Relaxed structures from a DFT study of Hf on Si's site near the interface of HfO2 on Si(001)

They can include metastable forms and reference structures, such as a clean host or a free molecule. Learned potentials proposed many of the starting structures, and made any amorphous part.

A periodic cell (H4Hf40O90Si103, charge -3, net moment 1 μB), relaxed in r2SCAN:
237
Lattice="10.8885 0 0 0 10.8885 0 -0.3885 -0.5417 31.6355" pbc="T T T"
O 1.746 9.521 0.002
O 1.212 4.169 0.26
Si 0.406 10.443 0.339
Si 7.736 8.45 0.509
Si 2.436 3.105 0.585
Si 7.437 3.405 0.646
Si 5.37 10.787 0.553
Si 0.023 5.239 0.665
Si 5.818 5.17 0.712
Si 2.562 8.276 0.73
O 6.821 9.895 0.697
Si 9.663 9.29 1.51
Si 1.259 1.341 1.716
Si 6.31 1.688 1.687
Si 9.32 4.077 1.931
Si 3.973 4.24 1.941
Si 1.188 6.826 1.968
Si 6.73 6.89 1.991
Si 4.005 9.532 2.033
Hf 7.792 10.692 2.691
Si 2.558 0.049 3.242
Si 10.685 2.591 3.179
Si 5.16 2.811 3.346
Si 2.578 5.505 3.306
Si 8.058 5.493 3.338
Si 10.692 8.156 3.28
Si 5.318 8.148 3.392
Si 9.255 1.228 4.495
Si 1.175 4.035 4.536
Si 6.648 4.102 4.649
Si 1.17 9.564 4.603
Si 3.885 1.362 4.675
Si 3.904 6.82 4.705
Si 9.384 6.827 4.708
Si 6.666 9.521 4.734
Si 8.029 2.676 5.931
Si 5.263 -0.005 6.019
Si 10.666 0.017 5.952
Si 2.509 2.726 5.994
Si 5.277 5.44 6.033
Si 10.756 5.408 5.973
Si 2.522 8.198 6.001
Si 8.001 8.154 6.063
Si 1.148 1.346 7.338
Si 9.359 4.056 7.316
Si 6.646 1.363 7.351
Si 3.897 4.069 7.372
Si 1.197 6.787 7.365
Si 6.643 6.795 7.396
Si 3.892 9.535 7.369
Si 9.369 9.53 7.381
Si 2.522 -0.001 8.691
Si 7.986 -0.009 8.729
Si 5.273 2.701 8.718
Si 10.705 2.717 8.7
Si 2.555 5.438 8.742
Si 8.023 5.422 8.689
Si 10.711 8.145 8.725
Si 5.256 8.16 8.713
Si 6.656 4.091 10.041
Si 3.877 1.334 10.066
Si 9.355 1.364 10.073
Si 1.175 4.061 10.09
Si 3.932 6.793 10.101
Si 9.357 6.767 10.09
Si 1.203 9.513 10.062
Si 6.602 9.514 10.088
Si 5.216 -0.019 11.425
Si 10.741 0.002 11.385
Si 2.537 2.689 11.438
Si 8.009 2.758 11.395
Si 5.305 5.411 11.423
Si 7.947 8.104 11.405
Si 2.558 8.157 11.42
Si 10.731 5.427 11.457
Si 9.349 9.505 12.64
Si 6.563 1.444 12.669
Si 1.185 1.331 12.833
Si 3.945 4.032 12.764
Si 9.367 4.07 12.835
Si 6.627 6.739 12.849
Si 1.261 6.763 12.792
Si 3.878 9.496 12.837
Si 7.976 0.061 13.8
Si 10.689 8.149 13.953
Si 2.667 5.408 14.11
Si 2.528 -0.021 14.212
Si -0.127 2.734 14.194
Si 5.26 2.695 14.152
Si 7.997 5.38 14.223
Si 5.216 8.086 14.163
Si 6.67 9.623 15.148
Si 9.212 1.331 15.303
Si 9.479 6.779 15.41
Si 1.096 9.426 15.429
Si 1.321 4.11 15.534
Si 3.956 1.303 15.588
Si 6.588 4.021 15.612
Si 3.929 6.71 15.661
Si 8.11 8.353 16.377
Si 10.303 10.604 16.509
Si 1.982 7.626 16.627
Si 5.556 -0.006 16.733
Si 0.346 5.891 16.687
Si 7.665 2.293 16.774
Si 2.916 2.977 16.881
Si 5.151 5.193 17.09
O 9.162 9.494 17.193
O 6.999 7.637 17.305
O 6.619 1.117 17.362
O 4.047 4.004 17.638
O 10.577 0.424 17.997
H 8.369 2.846 17.963
H 2.181 8.088 18.023
O 5.014 9.88 17.962
O -0.032 5.42 18.206
O 2.365 2.352 18.315
O 5.758 5.75 18.528
Hf 5.979 7.99 18.969
Hf 9.202 10.226 19.259
Hf 0.966 1.382 19.403
O 7.699 8.972 19.391
O 1.666 10.295 19.52
O 3.911 7.89 19.555
Hf 3.674 9.988 19.658
O 10.554 2.829 19.766
O 8.561 6.146 19.829
O 8.057 0.887 19.881
O 4.283 1.067 19.923
Hf 10.098 4.85 19.915
O 5.937 3.006 20.02
Hf 3.886 3.175 20.065
O 10.1 8.745 20.266
O 2.452 4.565 20.429
Hf 6.809 4.965 20.396
O 8.473 3.763 20.603
O 5.473 9.76 20.616
Hf 6.209 0.95 20.747
O 6.503 7.138 20.728
O 10.467 0.372 20.758
O 2.036 1.961 21.035
O 4.79 5.075 20.997
Hf 3.319 6.624 21.083
Hf 8.372 7.844 21.142
Hf 9.193 2.01 21.341
Hf 0.84 9.579 21.433
O 0.328 5.261 21.505
O 1.496 7.639 21.524
O 2.93 10.063 21.608
O 7.64 9.851 21.864
O 7.308 1.945 22.186
O 3.98 2.911 22.151
Hf 1.659 3.794 22.227
O 4.403 7.661 22.298
O 9.125 6.324 22.393
O -0.244 2.82 22.538
O 6.877 4.903 22.465
O 5.231 0.506 22.616
Hf 3.196 0.885 22.668
Hf 5.702 9.105 22.692
O 10.171 8.71 22.817
O 3 5.448 22.875
Hf 0.15 6.747 22.951
Hf 4.965 4.527 23.135
O 1.039 -0.259 23.24
O 7.402 7.929 23.232
O 9.204 0.76 23.411
O 2.034 2.251 23.648
Hf 8.616 9.736 23.69
O 0.847 5.031 24.032
Hf 7.839 5.969 23.987
Hf 0.202 1.484 24.06
Hf 6.803 1.469 24.103
O 5.801 3.16 24.35
O 1.629 7.733 24.279
O 3.306 -0.218 24.45
O 6.676 10.351 24.352
O 5.741 5.943 24.476
O 4.968 8.587 24.703
O 9.936 6.628 24.812
Hf 2.584 6.007 24.905
O 3.63 4.267 25.001
O 8.534 4.388 25.245
Hf 1.64 9.588 25.198
O 0.262 2.864 25.525
O 5.212 1.272 25.686
O 8.805 9.595 25.69
O 0.743 0.42 25.764
O 7.989 1.512 25.789
Hf 10.529 4.806 25.764
O 7.666 7.02 25.805
Hf 4.734 10.245 25.876
Hf 5.688 7.23 26.016
Hf 4.43 3.018 26.253
O 3.684 6.833 26.405
O 1.432 5.673 26.535
Hf 9.424 7.757 26.537
O 0.321 8.743 26.6
O 3.009 9.506 26.745
Hf 7.858 3.252 26.942
O 5.973 4.093 26.898
O 6.186 9.15 26.993
Hf 8.029 -0.17 27.324
Hf 0.532 1.823 27.333
O 2.62 2.64 27.309
O 9.849 3.401 27.392
O 9.937 6.001 27.521
O 9.838 0.514 27.829
O 4.515 0.207 28.021
O 6.152 6.679 28.048
O 7.139 1.638 28.093
Hf 2.494 6.681 28.114
O 8.957 8.888 28.182
O 1.465 0.206 28.505
O 3.774 5.165 28.502
Hf -0.073 9.708 28.644
O 7.834 4.301 28.765
Hf 3.063 9.883 28.818
O 4.828 2.878 28.95
Hf 5.876 4.838 28.911
O 1.548 8.42 28.898
Hf 10.288 4.654 29.035
O 4.107 8.125 28.957
Hf 6.105 8.443 29.042
O 0.652 2.96 29.064
Hf 2.641 3.544 29.148
O 1.36 5.351 29.199
O 6.962 10.323 29.153
Hf 5.688 1.066 29.348
O 10.351 10.228 30.486
O 4.559 10.364 30.54
O 7.013 7.589 30.575
O 2.803 2.373 30.778
H 7.276 2.498 30.813
O 5.26 5.061 30.782
O 9.849 5.153 30.887
H 2.873 6.971 31.286

A periodic cell (H4Hf40O90Si103, charge -2), relaxed in r2SCAN:
237
Lattice="10.8885 0 0 0 10.8885 0 -0.3885 -0.5417 31.6355" pbc="T T T"
O 1.561 9.412 0.052
O 1.183 4.137 0.28
Si 7.602 8.337 0.316
Si 0.285 10.416 0.342
Si 5.244 10.653 0.362
Si 2.41 3.078 0.57
Si 7.406 3.26 0.675
Si 5.791 5.047 0.722
Si 10.865 5.182 0.675
Si 2.458 8.198 0.709
Si 9.442 9.331 1.469
Si 6.305 1.442 1.611
Si 1.241 1.295 1.692
Si 9.286 4.005 1.936
Si 6.688 6.827 1.92
Si 3.952 4.158 1.953
Si 1.132 6.766 1.984
Si 3.94 9.475 1.952
Hf 8.066 0.075 2.964
Si 2.552 0.018 3.205
Si 10.73 2.593 3.174
Si 10.609 8.166 3.21
Si 5.184 2.678 3.278
Si 2.581 5.481 3.302
Si 8.048 5.475 3.301
Si 5.309 8.139 3.306
Si 1.194 4.03 4.543
Si 1.152 9.535 4.548
Si 6.634 4.056 4.581
Si 6.669 9.51 4.646
Si 3.873 1.321 4.655
Si 9.425 1.387 4.731
Si 3.915 6.819 4.667
Si 9.365 6.818 4.675
Si 10.749 5.415 5.946
Si 5.273 -0.024 5.977
Si 10.753 -0.027 6.01
Si 2.528 2.706 5.974
Si 8.007 2.744 5.984
Si 5.279 5.42 5.976
Si 2.516 8.19 5.951
Si 7.995 8.158 6.011
Si 6.643 1.349 7.331
Si 3.906 4.064 7.34
Si 9.366 4.097 7.333
Si 1.203 6.786 7.332
Si 6.643 6.789 7.345
Si 3.893 9.524 7.327
Si 1.204 1.343 7.36
Si 9.362 9.51 7.362
Si 2.564 -0.007 8.69
Si 7.992 -0.012 8.703
Si 5.277 2.697 8.693
Si 10.714 2.715 8.677
Si 2.56 5.432 8.705
Si 8.022 5.455 8.682
Si 5.255 8.144 8.669
Si 10.72 8.14 8.7
Si 9.359 1.365 10.046
Si 6.66 4.095 10.014
Si 1.214 9.513 10.036
Si 6.602 9.504 10.049
Si 3.897 1.339 10.061
Si 1.183 4.061 10.064
Si 3.932 6.79 10.067
Si 9.364 6.784 10.078
Si -0.136 0.006 11.361
Si 5.234 -0.022 11.408
Si 2.543 2.693 11.419
Si 8.017 2.759 11.37
Si 5.304 5.415 11.399
Si 10.732 5.425 11.434
Si 7.946 8.114 11.388
Si 2.563 8.157 11.393
Si 9.352 9.515 12.617
Si 6.581 1.442 12.654
Si 3.942 4.043 12.748
Si 1.192 1.336 12.814
Si 9.369 4.071 12.815
Si 6.626 6.744 12.828
Si 1.256 6.773 12.762
Si 3.883 9.498 12.812
Si 7.988 0.067 13.813
Si 10.691 8.158 13.952
Si 5.266 2.701 14.142
Si 2.66 5.42 14.107
Si 2.537 -0.017 14.2
Si -0.125 2.74 14.182
Si 7.998 5.384 14.212
Si 5.221 8.094 14.153
Si 6.678 9.619 15.152
Si 9.23 1.339 15.311
Si 9.474 6.784 15.408
Si 1.109 9.433 15.429
Si 1.317 4.111 15.529
Si 3.958 1.313 15.579
Si 6.59 4.032 15.609
Si 3.927 6.73 15.653
Si 8.113 8.358 16.408
Si 10.318 -0.275 16.538
Si 1.98 7.632 16.644
Si 5.554 -0.001 16.744
Si 0.339 5.888 16.705
Si 7.672 2.304 16.784
Si 2.916 2.982 16.892
Si 5.148 5.21 17.1
O 9.172 9.5 17.202
O 6.993 7.656 17.326
O 6.627 1.122 17.35
O 4.041 4.023 17.613
O 10.583 0.436 18.014
H 8.368 2.855 17.976
H 2.166 8.074 18.047
O 5.009 9.896 17.967
O -0.029 5.434 18.222
O 2.359 2.354 18.31
O 5.747 5.766 18.533
Hf 5.972 8.011 19.004
Hf 9.212 10.241 19.287
Hf 0.976 1.405 19.435
O 7.702 8.995 19.406
O 1.664 10.308 19.534
O 3.904 7.901 19.571
Hf 3.67 10.007 19.684
O 10.56 2.85 19.775
O 8.566 6.165 19.847
O 8.068 0.906 19.881
O 4.301 1.078 19.926
Hf 10.103 4.872 19.949
O 5.949 3.023 20.028
Hf 3.906 3.187 20.138
O 10.099 8.76 20.298
Hf 6.812 4.976 20.419
O 2.459 4.578 20.461
O 8.483 3.785 20.628
O 5.475 9.757 20.622
O 6.503 7.148 20.737
O 10.472 0.391 20.773
Hf 6.223 0.936 20.759
O 4.796 5.082 21.025
O 2.057 1.982 21.054
Hf 3.324 6.634 21.117
Hf 8.367 7.863 21.165
Hf 9.196 2.026 21.362
O 0.332 5.289 21.533
Hf 0.846 9.597 21.46
O 1.504 7.66 21.559
O 2.939 10.083 21.623
O 7.621 9.897 21.885
O 7.305 1.958 22.181
O 4.009 2.913 22.198
Hf 1.657 3.821 22.262
O 4.407 7.68 22.316
O 9.128 6.361 22.415
O -0.241 2.843 22.547
O 6.886 4.95 22.476
O 5.233 0.508 22.629
Hf 3.191 0.897 22.708
Hf 5.691 9.13 22.731
O 3.016 5.451 22.915
O 10.177 8.749 22.853
Hf 0.153 6.777 22.987
O 1.054 -0.226 23.246
Hf 4.994 4.544 23.187
O 7.402 7.966 23.242
O 9.206 0.785 23.41
O 2.03 2.277 23.668
Hf 8.609 9.766 23.712
Hf 7.83 6.006 24.009
Hf 0.198 1.504 24.076
Hf 6.784 1.502 24.097
O 0.851 5.055 24.056
O 1.636 7.743 24.317
O 5.928 3.242 24.369
O 6.655 10.372 24.405
O 3.299 -0.219 24.461
O 5.728 5.991 24.496
O 4.96 8.604 24.728
O 9.931 6.663 24.835
Hf 2.601 6.008 24.942
O 3.654 4.262 25.074
O 8.538 4.425 25.238
Hf 1.641 9.6 25.225
O 0.245 2.885 25.532
O 5.139 1.341 25.614
O 8.805 9.624 25.707
O 0.727 0.433 25.777
O 7.975 1.525 25.783
Hf 10.522 4.831 25.778
O 7.651 7.051 25.825
Hf 4.756 10.282 25.877
Hf 5.674 7.266 26.066
Hf 4.394 3.019 26.382
O 3.671 6.848 26.454
O 1.421 5.693 26.557
Hf 9.403 7.781 26.561
O 0.313 8.756 26.649
O 3.024 9.505 26.74
Hf 7.826 3.278 26.894
O 5.967 4.158 26.905
O 6.186 9.18 27.048
Hf 7.998 -0.151 27.334
Hf 0.493 1.848 27.349
O 2.534 2.696 27.337
O 9.81 3.416 27.376
O 9.903 6.02 27.526
O 9.808 0.532 27.844
O 4.489 0.292 27.936
O 7.092 1.673 28.059
Hf 2.438 6.701 28.138
O 6.115 6.707 28.07
O 8.917 8.922 28.203
O 1.44 0.237 28.503
O 3.728 5.24 28.603
Hf -0.077 9.738 28.644
O 4.758 2.925 28.804
O 7.842 4.314 28.763
Hf 3.077 9.926 28.794
Hf 5.882 4.881 28.903
O 1.577 8.465 28.934
Hf 10.17 4.659 29.039
O 0.572 2.988 29.092
O 4.201 8.25 29.079
Hf 2.551 3.611 29.165
O 1.272 5.385 29.196
Hf 6.208 8.44 29.162
O 6.892 10.384 29.196
Hf 5.618 1.128 29.295
O 7.344 7.28 30.413
O 4.287 -0.232 30.513
O 10.301 10.248 30.483
O 2.793 2.428 30.767
H 7.256 2.436 30.824
O 5.279 4.929 30.793
O 9.796 5.125 30.921
H 2.759 6.925 31.239
O 5.999 8.964 31.515

A periodic cell (H4Hf40O90Si103, charge -1, net moment 1 μB), relaxed in r2SCAN:
237
Lattice="10.8885 0 0 0 10.8885 0 -0.3885 -0.5417 31.6355" pbc="T T T"
O 1.309 4.175 0.278
Si 7.714 8.259 0.318
Si 0.366 10.409 0.313
Si 2.466 3.029 0.559
Si 5.731 10.796 0.638
Si 0.076 5.207 0.651
Si 2.619 8.282 0.654
Si 5.942 4.846 0.76
Si 7.58 3.052 0.882
Si 9.548 9.274 1.404
Si 1.284 1.284 1.691
Si 6.745 6.746 1.894
Si 1.297 6.788 1.909
Si 4.104 9.56 1.9
Si 4.089 3.989 1.958
Si 9.411 4.058 1.96
Si 6.976 1.173 2.207
Si 2.646 0.023 3.185
Si 10.842 2.657 3.169
Si 2.695 5.421 3.246
Si 5.314 8.07 3.24
Si 10.732 8.128 3.184
Si 5.393 2.565 3.335
Si 8.121 5.477 3.321
Hf 8.663 10.355 3.589
Si 1.277 4.064 4.537
Si 1.205 9.569 4.525
Si 6.672 4.097 4.617
Si 3.941 6.8 4.638
Si 3.93 1.337 4.668
Si 9.478 1.583 4.708
Si 9.427 6.838 4.671
Si 6.516 9.47 4.655
Si 10.801 5.421 5.944
Si 2.546 8.183 5.934
Si 5.258 -0.021 6.029
Si 10.754 0.029 5.96
Si 2.58 2.732 5.973
Si 8.016 2.797 6.034
Si 5.307 5.446 5.984
Si 8.011 8.189 5.983
Si 1.222 1.372 7.333
Si 6.665 1.351 7.339
Si 9.409 4.128 7.35
Si 1.235 6.794 7.33
Si 6.67 6.812 7.34
Si 3.894 9.511 7.348
Si 9.386 9.544 7.335
Si 3.945 4.08 7.351
Si 2.562 -0.001 8.681
Si 8.019 -0.004 8.705
Si 5.301 2.708 8.701
Si 10.741 2.731 8.679
Si 2.587 5.441 8.71
Si 8.046 5.476 8.684
Si 5.276 8.154 8.678
Si 10.736 8.155 8.678
Si 9.385 1.377 10.042
Si 6.683 4.107 10.013
Si 1.216 9.524 10.029
Si 6.621 9.516 10.049
Si 3.907 1.345 10.05
Si 1.207 4.071 10.066
Si 3.957 6.794 10.071
Si 9.382 6.805 10.072
Si -0.128 0.012 11.364
Si 5.242 -0.016 11.404
Si 2.559 2.698 11.421
Si 8.034 2.769 11.368
Si 5.321 5.412 11.403
Si 10.744 5.434 11.427
Si 7.96 8.122 11.392
Si 2.575 8.167 11.384
Si 6.589 1.451 12.645
Si 9.36 9.524 12.62
Si 3.954 4.047 12.75
Si 1.202 1.342 12.811
Si 9.38 4.08 12.81
Si 6.637 6.746 12.826
Si 1.264 6.783 12.752
Si 3.891 9.503 12.806
Si 7.989 0.069 13.815
Si 10.696 8.161 13.952
Si 5.276 2.705 14.143
Si 2.662 5.423 14.104
Si 5.221 8.094 14.148
Si 2.545 -0.016 14.197
Si -0.12 2.742 14.178
Si 8.003 5.381 14.212
Si 6.677 9.615 15.147
Si 9.232 1.343 15.308
Si 9.475 6.782 15.404
Si 1.116 9.432 15.426
Si 1.318 4.11 15.522
Si 3.962 1.313 15.574
Si 6.597 4.03 15.613
Si 3.928 6.733 15.649
Si 8.104 8.349 16.406
Si 10.314 -0.281 16.53
Si 1.982 7.633 16.648
Si 5.549 -0.009 16.744
Si 0.34 5.886 16.703
Si 7.673 2.299 16.792
Si 2.91 2.974 16.889
Si 5.141 5.204 17.097
O 9.167 9.492 17.188
O 6.628 1.111 17.342
O 6.98 7.649 17.316
O 4.031 4.02 17.598
O 10.571 0.43 18.003
H 8.367 2.844 17.986
O 4.996 9.885 17.957
H 2.158 8.076 18.05
O -0.031 5.429 18.215
O 2.351 2.337 18.3
O 5.736 5.759 18.529
Hf 5.956 7.995 19.003
Hf 9.203 10.223 19.272
Hf 0.964 1.388 19.426
O 7.688 8.983 19.397
O 1.642 10.284 19.517
O 3.884 7.873 19.557
Hf 3.647 9.98 19.671
O 10.546 2.833 19.76
O 8.545 6.152 19.827
O 8.054 0.882 19.862
O 4.287 1.048 19.919
Hf 10.08 4.854 19.93
O 5.934 3.002 20.005
Hf 3.897 3.161 20.139
O 10.085 8.734 20.274
Hf 6.791 4.956 20.408
O 2.437 4.547 20.454
O 8.464 3.768 20.61
O 5.449 9.72 20.607
Hf 6.211 0.893 20.743
O 6.486 7.134 20.737
O 10.457 0.369 20.76
O 2.044 1.955 21.044
O 4.774 5.053 21.013
Hf 3.297 6.598 21.1
Hf 8.354 7.842 21.151
Hf 9.175 2.007 21.34
Hf 0.824 9.563 21.437
O 0.304 5.263 21.515
O 1.477 7.629 21.547
O 2.914 10.06 21.609
O 7.576 9.886 21.882
O 7.284 1.938 22.148
O 4.005 2.874 22.194
Hf 1.625 3.789 22.246
O 4.373 7.65 22.301
O 9.09 6.333 22.397
O -0.265 2.81 22.533
O 6.857 4.939 22.46
O 5.222 0.477 22.616
Hf 3.182 0.873 22.692
Hf 5.657 9.089 22.72
O 10.13 8.717 22.821
O 2.996 5.407 22.904
Hf 0.115 6.742 22.971
O 1.02 -0.292 23.246
Hf 4.98 4.506 23.187
O 7.373 7.953 23.245
O 9.172 0.758 23.392
O 2.001 2.235 23.645
Hf 8.579 9.738 23.697
O 0.815 5.017 24.027
Hf 7.779 5.992 23.996
Hf 0.172 1.46 24.056
Hf 6.767 1.485 24.06
O 5.976 3.236 24.348
O 1.603 7.691 24.304
O 3.282 -0.249 24.443
O 6.604 10.352 24.426
O 5.67 5.974 24.487
O 4.925 8.56 24.72
O 9.881 6.632 24.811
Hf 2.578 5.944 24.914
O 3.629 4.199 25.078
O 8.495 4.396 25.178
Hf 1.615 9.563 25.168
O 0.204 2.837 25.506
O 5.107 1.348 25.606
O 7.951 1.501 25.749
Hf 10.456 4.773 25.736
O 8.778 9.582 25.684
O 0.706 0.388 25.758
Hf 4.791 10.266 25.829
O 7.59 6.99 25.854
Hf 5.612 7.231 26.09
Hf 4.328 2.974 26.44
O 1.363 5.581 26.504
O 3.6 6.774 26.479
Hf 9.359 7.741 26.538
O 0.289 8.707 26.625
O 3.044 9.427 26.677
Hf 7.743 3.281 26.834
O 5.891 4.19 26.886
O 6.153 9.167 27.031
Hf 7.966 -0.131 27.287
Hf 0.435 1.809 27.329
O 2.446 2.674 27.346
O 9.731 3.359 27.325
O 9.87 5.97 27.49
O 9.787 0.465 27.827
O 4.445 0.301 27.97
O 7.109 1.712 28.028
Hf 2.241 6.554 28.078
O 5.954 6.747 28.127
O 8.878 8.861 28.195
O 1.399 0.185 28.478
Hf -0.117 9.682 28.616
Hf 3.032 9.861 28.614
O 4.689 2.932 28.726
O 7.795 4.343 28.711
O 3.616 5.249 28.735
Hf 5.806 4.879 28.893
O 1.593 8.367 28.859
Hf 10.019 4.584 29.011
O 6.94 -0.459 29.121
O 0.462 2.913 29.09
Hf 2.445 3.554 29.186
O 1.135 5.29 29.168
Hf 6.317 8.487 29.196
Hf 5.626 1.153 29.297
O 4.379 8.65 29.428
O 7.378 7.209 30.41
O 10.315 10.197 30.468
O 2.764 2.329 30.725
O 5.443 4.684 30.82
O 9.811 5.072 30.92
O 4.908 0.287 30.988
H 7.403 2.145 31.046
H 2.885 6.969 31.192
O 1.291 8.922 31.629
O 6.273 9.015 31.607

A periodic cell (H4Hf40O90Si103, charge -1, net moment 1 μB), relaxed in r2SCAN:
237
Lattice="10.8885 0 0 0 10.8885 0 -0.3885 -0.5417 31.6355" pbc="T T T"
O 1.593 9.43 0.037
O 1.19 4.144 0.28
Si 7.621 8.313 0.292
Si 0.293 10.405 0.329
Si 5.27 10.658 0.353
Si 2.411 3.073 0.558
Si 7.409 3.286 0.631
Si 5.783 5.056 0.706
Si 10.874 5.194 0.668
Si 2.478 8.207 0.692
Si 9.46 9.296 1.436
Si 6.338 1.458 1.58
Si 1.234 1.293 1.68
Si 9.285 4.012 1.91
Si 3.959 4.147 1.943
Si 6.689 6.828 1.91
Si 3.957 9.482 1.941
Si 1.144 6.778 1.97
Hf 8.047 0.018 2.919
Si 2.554 0.017 3.188
Si 10.717 2.591 3.152
Si 10.61 8.17 3.198
Si 5.207 2.668 3.257
Si 2.585 5.478 3.285
Si 8.047 5.47 3.284
Si 5.318 8.141 3.296
Si 1.186 4.026 4.517
Si 1.146 9.539 4.53
Si 3.888 1.314 4.63
Si 6.638 4.051 4.567
Si 3.921 6.821 4.645
Si 6.667 9.509 4.644
Si 9.406 1.36 4.676
Si 9.366 6.815 4.654
Si 2.528 2.701 5.947
Si 10.748 5.407 5.928
Si 2.516 8.188 5.935
Si 5.272 -0.038 5.972
Si 10.74 -0.019 5.987
Si 8.012 2.728 5.962
Si 5.281 5.414 5.96
Si 7.988 8.15 6.002
Si 1.199 1.341 7.335
Si 6.638 1.346 7.315
Si 3.903 4.059 7.319
Si 9.363 4.088 7.312
Si 1.198 6.782 7.312
Si 6.64 6.78 7.333
Si 3.888 9.521 7.319
Si 9.362 9.507 7.341
Si 2.557 -0.008 8.68
Si 7.991 -0.018 8.691
Si 5.275 2.697 8.681
Si 10.715 2.714 8.663
Si 2.556 5.428 8.691
Si 8.017 5.442 8.672
Si 5.252 8.142 8.659
Si 10.716 8.137 8.687
Si 3.896 1.338 10.047
Si 9.362 1.362 10.028
Si 6.655 4.087 10.006
Si 1.207 9.512 10.021
Si 6.6 9.5 10.035
Si 1.179 4.057 10.051
Si 3.93 6.786 10.052
Si 9.357 6.778 10.06
Si -0.139 0.004 11.36
Si 5.233 -0.027 11.405
Si 2.54 2.691 11.417
Si 8.016 2.754 11.366
Si 5.301 5.41 11.397
Si 10.722 5.421 11.427
Si 7.942 8.109 11.386
Si 2.561 8.16 11.386
Si 9.347 9.514 12.613
Si 6.583 1.436 12.652
Si 3.933 4.048 12.747
Si 1.24 6.782 12.747
Si 1.189 1.336 12.812
Si 9.362 4.068 12.812
Si 6.618 6.743 12.826
Si 3.88 9.496 12.808
Si 7.985 0.061 13.838
Si 10.685 8.162 13.974
Si 5.267 2.707 14.149
Si 2.644 5.428 14.116
Si 2.538 -0.02 14.209
Si -0.131 2.738 14.189
Si 7.991 5.38 14.221
Si 5.215 8.096 14.163
Si 6.677 9.607 15.169
Si 9.235 1.337 15.327
Si 9.463 6.777 15.424
Si 1.114 9.432 15.447
Si 1.307 4.106 15.533
Si 3.957 1.316 15.58
Si 6.589 4.033 15.623
Si 3.916 6.738 15.662
Si 8.105 8.35 16.445
Si 10.317 -0.279 16.569
Si 0.331 5.879 16.73
Si 1.974 7.631 16.678
Si 5.548 -0.002 16.761
Si 7.674 2.306 16.809
Si 2.905 2.975 16.902
Si 5.137 5.213 17.118
O 9.17 9.494 17.213
O 6.628 1.119 17.35
O 6.969 7.651 17.335
O 4.026 4.026 17.595
O 10.569 0.438 18.033
H 8.366 2.854 18.002
O 4.993 9.898 17.968
H 2.144 8.061 18.084
O -0.026 5.429 18.241
O 2.34 2.339 18.299
O 5.727 5.766 18.545
Hf 5.963 8.011 19.037
Hf 9.207 10.244 19.317
O 7.703 8.99 19.404
Hf 0.974 1.41 19.462
O 1.657 10.308 19.537
O 3.897 7.903 19.573
Hf 3.663 10.012 19.703
O 10.554 2.851 19.781
O 8.558 6.158 19.844
O 8.065 0.914 19.888
O 4.306 1.078 19.924
O 5.956 3.024 20.031
Hf 10.096 4.87 19.976
Hf 3.916 3.187 20.183
O 10.1 8.756 20.306
Hf 6.815 4.969 20.444
O 2.462 4.575 20.471
O 5.479 9.747 20.617
O 8.485 3.784 20.657
O 10.469 0.39 20.787
Hf 6.223 0.929 20.773
O 6.504 7.143 20.752
O 4.798 5.076 21.043
O 2.063 1.985 21.065
Hf 3.32 6.633 21.131
Hf 8.37 7.862 21.179
Hf 9.192 2.021 21.388
O 0.338 5.293 21.542
Hf 0.844 9.594 21.473
O 1.506 7.66 21.563
O 2.937 10.082 21.63
O 7.632 9.897 21.877
O 7.297 1.954 22.194
O 4.021 2.903 22.22
Hf 1.654 3.826 22.28
O 4.407 7.683 22.32
O 9.13 6.357 22.412
O 6.89 4.944 22.491
O 5.228 0.492 22.631
O -0.239 2.847 22.554
Hf 3.187 0.889 22.731
Hf 5.694 9.128 22.742
O 3.016 5.452 22.922
O 10.18 8.75 22.857
Hf 0.155 6.78 22.998
O 1.059 -0.22 23.25
Hf 4.996 4.548 23.209
O 7.41 7.971 23.244
O 9.211 0.79 23.408
O 2.03 2.282 23.677
Hf 8.611 9.772 23.72
Hf 7.838 6.006 24.019
Hf 0.199 1.508 24.09
Hf 6.785 1.507 24.117
O 0.851 5.056 24.06
O 1.634 7.747 24.317
O 5.928 3.247 24.391
O 6.667 10.375 24.401
O 3.295 -0.214 24.474
O 5.735 6 24.497
O 4.962 8.617 24.726
O 9.93 6.665 24.836
Hf 2.6 6.014 24.951
O 3.66 4.272 25.08
O 8.541 4.428 25.244
Hf 1.638 9.6 25.236
O 0.249 2.89 25.54
O 5.143 1.341 25.621
O 8.813 9.631 25.71
O 0.725 0.435 25.783
O 7.983 1.531 25.786
Hf 10.524 4.834 25.785
O 7.654 7.059 25.826
Hf 4.752 10.286 25.891
Hf 5.676 7.274 26.065
Hf 4.404 3.028 26.388
O 3.672 6.864 26.449
O 1.423 5.699 26.562
Hf 9.403 7.785 26.567
O 0.314 8.756 26.651
O 3.022 9.508 26.747
Hf 7.832 3.285 26.907
O 5.975 4.167 26.912
O 6.185 9.186 27.047
Hf 8.003 -0.145 27.34
O 2.542 2.7 27.337
Hf 0.5 1.854 27.357
O 9.817 3.424 27.383
O 9.908 6.026 27.528
O 9.811 0.54 27.847
O 4.488 0.293 27.941
O 7.095 1.676 28.061
Hf 2.449 6.711 28.141
O 6.113 6.715 28.059
O 8.918 8.927 28.205
O 1.443 0.243 28.506
O 3.737 5.239 28.578
Hf -0.075 9.742 28.64
O 4.765 2.93 28.805
O 7.845 4.322 28.769
Hf 3.074 9.931 28.802
Hf 5.89 4.897 28.905
O 1.575 8.471 28.936
Hf 10.187 4.669 29.041
O 0.584 2.997 29.095
O 4.192 8.243 29.072
Hf 2.566 3.618 29.162
O 1.287 5.393 29.203
Hf 6.198 8.444 29.156
O 6.894 10.387 29.195
Hf 5.621 1.133 29.298
O 7.314 7.247 30.387
O 4.296 -0.245 30.507
O 10.303 10.252 30.478
O 2.799 2.424 30.762
H 7.271 2.486 30.781
O 5.235 4.947 30.785
O 9.804 5.142 30.919
H 2.776 6.923 31.229
O 6.023 8.962 31.514
